Calculated properties

amorphous Al82Hf18 oxynitride with 48% N
functional: r²SCAN+rVV10
remark: a learned potential made the glass
glass-limit thermal conductivity at 300 K from Cahill's formula: 1.3 W/m-K
Cahill-Pohl minimum thermal conductivity at high temperature: 1.6 W/m-K
longitudinal sound velocity: 7.21 km/s
transverse speed of sound: 3.91 km/s

amorphous Sb25Si20Ge13Se42
functional: r²SCAN+rVV10
remark: a learned potential made the glass; its conductivities tend to be high
glass-limit thermal conductivity at 300 K from Cahill's formula: 0.30 W/m-K
Cahill-Pohl minimum thermal conductivity at high temperature: 0.31 W/m-K
longitudinal sound velocity: 2.54 km/s
transverse speed of sound: 1.40 km/s

La0.39Hf0.32Al0.29O1.66 glass
functional: r²SCAN+rVV10
remark: a learned potential made the glass
glass-limit thermal conductivity at 300 K from Cahill's formula: 0.86 W/m-K
Cahill-Pohl minimum thermal conductivity at high temperature: 0.94 W/m-K
longitudinal sound velocity: 4.76 km/s
transverse speed of sound: 2.51 km/s

amorphous C38Si38H24 at 2.109 g/cm³
functional: r²SCAN+rVV10
remark: a learned potential made the glass
glass-limit thermal conductivity at 300 K from Cahill's formula: 1.5 W/m-K
Cahill-Pohl minimum thermal conductivity at high temperature: 2.0 W/m-K
longitudinal sound velocity: 8.42 km/s
transverse speed of sound: 5.42 km/s

amorphous Si40Se52Te8
functional: r²SCAN+rVV10
remark: a learned potential made the glass; its conductivities tend to be high
glass-limit thermal conductivity at 300 K from Cahill's formula: 0.30 W/m-K
Cahill-Pohl minimum thermal conductivity at high temperature: 0.30 W/m-K
longitudinal sound velocity: 2.55 km/s
transverse speed of sound: 1.41 km/s

amorphous Zn58Ga24Si18 oxide
functional: r²SCAN+rVV10
remark: a learned potential made the glass
glass-limit thermal conductivity at 300 K from Cahill's formula: 0.96 W/m-K
Cahill-Pohl minimum thermal conductivity at high temperature: 1.1 W/m-K
longitudinal sound velocity: 5.16 km/s
transverse speed of sound: 2.60 km/s

Zr0.39Ti0.35Si0.26Ox glass
functional: r²SCAN+rVV10
remark: a learned potential made the glass
glass-limit thermal conductivity at 300 K from Cahill's formula: 1.1 W/m-K
Cahill-Pohl minimum thermal conductivity at high temperature: 1.3 W/m-K
longitudinal sound velocity: 5.88 km/s
transverse speed of sound: 3.23 km/s

Hf0.85Si0.1Ta0.05O2.02 glass
functional: r²SCAN+rVV10
remark: a learned potential made the glass
glass-limit thermal conductivity at 300 K from Cahill's formula: 0.95 W/m-K
Cahill-Pohl minimum thermal conductivity at high temperature: 1.1 W/m-K
longitudinal sound velocity: 4.91 km/s
transverse speed of sound: 2.55 km/s

ZnInOx glass (Zn:In = 62:38)
functional: r²SCAN+rVV10
remark: a learned potential made the glass
glass-limit thermal conductivity at 300 K from Cahill's formula: 0.90 W/m-K
Cahill-Pohl minimum thermal conductivity at high temperature: 1.0 W/m-K
longitudinal sound velocity: 4.93 km/s
transverse speed of sound: 2.43 km/s

Ta0.67Ba0.33O2 glass
functional: r²SCAN+rVV10
remark: a learned potential made the glass
glass-limit thermal conductivity at 300 K from Cahill's formula: 0.61 W/m-K
Cahill-Pohl minimum thermal conductivity at high temperature: 0.64 W/m-K
longitudinal sound velocity: 3.61 km/s
transverse speed of sound: 1.85 km/s

amorphous Sb41Te59
functional: r²SCAN+rVV10
remark: a learned potential made the glass; its conductivities tend to be high
glass-limit thermal conductivity at 300 K from Cahill's formula: 0.23 W/m-K
Cahill-Pohl minimum thermal conductivity at high temperature: 0.23 W/m-K
longitudinal sound velocity: 2.16 km/s
transverse speed of sound: 1.15 km/s

Zn0.34In0.3Zr0.25Ga0.11O1.46 glass
functional: r²SCAN+rVV10
remark: a learned potential made the glass
glass-limit thermal conductivity at 300 K from Cahill's formula: 0.96 W/m-K
Cahill-Pohl minimum thermal conductivity at high temperature: 1.1 W/m-K
longitudinal sound velocity: 5.37 km/s
transverse speed of sound: 2.63 km/s

Ga0.51Ge0.29W0.2O1.94 glass
functional: r²SCAN+rVV10
remark: a learned potential made the glass; the cells have voids
glass-limit thermal conductivity at 300 K from Cahill's formula: 0.72 W/m-K
Cahill-Pohl minimum thermal conductivity at high temperature: 0.77 W/m-K
longitudinal sound velocity: 3.92 km/s
transverse speed of sound: 2.17 km/s

GaZnInOx glass (Ga:Zn:In = 50:27:23)
functional: r²SCAN+rVV10
remark: a learned potential made the glass
glass-limit thermal conductivity at 300 K from Cahill's formula: 0.96 W/m-K
Cahill-Pohl minimum thermal conductivity at high temperature: 1.1 W/m-K
longitudinal sound velocity: 5.07 km/s
transverse speed of sound: 2.63 km/s

Si0.34Te0.3Ga0.2Se0.16 glass
functional: r²SCAN+rVV10
remark: a learned potential made the glass; its conductivities tend to be high
glass-limit thermal conductivity at 300 K from Cahill's formula: 0.41 W/m-K
Cahill-Pohl minimum thermal conductivity at high temperature: 0.42 W/m-K
longitudinal sound velocity: 3.27 km/s
transverse speed of sound: 1.88 km/s

Ti0.58Hf0.37Ge0.05Ox glass
functional: r²SCAN+rVV10
remark: a learned potential made the glass
glass-limit thermal conductivity at 300 K from Cahill's formula: 1.0 W/m-K
Cahill-Pohl minimum thermal conductivity at high temperature: 1.1 W/m-K
longitudinal sound velocity: 5.17 km/s
transverse speed of sound: 2.71 km/s